Calculated properties

At the r2SCAN level, an In atom (bonded to 6 O; 3.66 Å from the defect) at interstitial H (charge -1; as H on metal; nearest metals Zn at 1.8 Å, In at 1.8 Å, In at 2.6 Å, In at 3.2 Å and Ga at 3.3 Å) in InGaZnO4 in the amorphous phase (remark: not checked against measurements; a learned potential made the glass; usually not the lowest form at this charge; includes a lasting rearrangement of the glass; without the cell's charged background, about 0.2 eV higher per unit of positive charge; with the core hole its sign may differ) shows an initial-state In 1s binding energy relative to the average for indium in the defect-free film of 0.03 eV and a ΔEB(In 1s, initial state) with respect to the same site in the defect-free cell of -0.07 eV.
According to r2SCAN, an In atom (bonded to 6 O; 2.50 Å from the defect) at interstitial H (charge +1; as a hydroxyl; nearest metals Zn at 2.3 Å, In at 2.4 Å, In at 2.5 Å, Zn at 2.6 Å and In at 3.0 Å) in amorphous phase of In-Ga-Zn-O with 5:1:6 cation stoichiometry (remark: not checked against measurements; a learned potential made the glass; without the cell's charged background, about 0.2 eV higher per unit of positive charge; with the core hole its sign may differ) has an initial-state In 1s binding energy relative to the average for indium in the defect-free film of -0.05 eV and a ΔEB(In 1s, initial state) with respect to the same site in the defect-free cell of 0.35 eV.